DFT results

Crystal & Case & Method & Remark & Result \\
\hline
gaseous pyrrole & - & ωB97X-D3(BJ) & - & bond length r(C-H) 1.079 Å; minimum C-C bond length 1.371 Å; d_max(C–C bond) 1.425 Å; bond length r(N-C) 1.370 Å; bond length r(N-H) 1.003 Å \\
gaseous styrene & - & ωB97X-D3(BJ) & - & bond length r(C-H) 1.094 Å; minimum C-C bond length 1.337 Å; d_max(C–C bond) 1.482 Å \\
gaseous CH2=CHCN⁺ & doublet, cation of: acrylonitrile & ωB97X-D3(BJ) & - & bond length r(C-H) 1.087 Å; minimum C-C bond length 1.387 Å; d_max(C–C bond) 1.398 Å; bond length r(C-N) 1.171 Å \\
gaseous CH2=CHCN & name: acrylonitrile & ωB97X-D3(BJ) & - & bond length r(C-H) 1.084 Å; minimum C-C bond length 1.328 Å; d_max(C–C bond) 1.438 Å; bond length r(C-N) 1.150 Å \\
gaseous OAc & name: the neutral radical of the acetato ligand & ωB97X-D3(BJ) & - & bond length r(C-H) 1.090 Å; interatomic distance d(C-C) 1.491 Å; bond length r(C-O) 1.252 Å \\
gaseous (SiMeCl2)2⁻ & doublet, anion of: 1,1,2,2-tetrachloro-1,2-dimethyldisilane & ωB97X-D3(BJ) & - & bond length r(C-H) 1.101 Å; bond length r(Si-C) 1.877 Å; minimum Si-Cl bond length 2.120 Å; maximum bond length d_max(Si–Cl) 2.195 Å; interatomic distance d(Si-Si) 2.349 Å \\
gaseous PhPO3H2⁺ & doublet, cation of: phenylphosphonic acid & ωB97X-D3(BJ) & - & bond length r(C-H) 1.095 Å \\
gaseous MeC≡CMe & name: 2-butyne & ωB97X-D3(BJ) & - & bond length r(C-H) 1.093 Å; minimum C-C bond length 1.200 Å; d_max(C–C bond) 1.465 Å \\
gaseous CH3CCl3 & name: 1,1,1-trichloroethane & ωB97X-D3(BJ) & - & bond length r(C-H) 1.090 Å; interatomic distance d(C-C) 1.515 Å; bond length r(C-Cl) 1.772 Å \\
gaseous CF3CF2CH3 & name: 1,1,1,2,2-pentafluoropropane & ωB97X-D3(BJ) & - & bond length r(C-H) 1.090 Å; minimum C-C bond length 1.506 Å; d_max(C–C bond) 1.547 Å; minimum C-F bond length 1.340 Å; maximum bond length d_max(C–F) 1.360 Å \\
gaseous CF2=CFCH=CH2 & name: 1,1,2-trifluoro-1,3-butadiene & ωB97X-D3(BJ) & - & bond length r(C-H) 1.083 Å; minimum C-C bond length 1.329 Å; d_max(C–C bond) 1.455 Å; minimum C-F bond length 1.321 Å; maximum bond length d_max(C–F) 1.346 Å \\
near-interface H-decorated C_Si defect in the polar-face SiO₂/4H-SiC stack & Si-face (0001) 4H-SiC under study at interface 1 with SiO₂, defect depth 3.2 Å in the 4H-SiC & r2SCAN & one site in one model; the passivant doesn't stay bonded at the defect; this method missed its lab check & C–H interatomic distance, q = 0 1.121 Å; harmonic-approximation C-H stretch wavenumber ν̃ at q = 0 2537 1/cm; anharmonic ν̃(C–H) stretch, charge state 0 2116 1/cm; harmonic C-D stretching-mode wavenumber in the 0 charge state 1863 1/cm; anharmonic ν(C-D), q = 0 1652 1/cm \\